DFT results

[DFT-LDA] ZnTiO3 in No. 2, (001) in-plane biaxial strain of +2%, no out-of-plane cell relaxation: computed E_g (direct) = 3.100 eV; vs observed: unstrained ZnTiO3 (R-3): band gap = 3.1 eV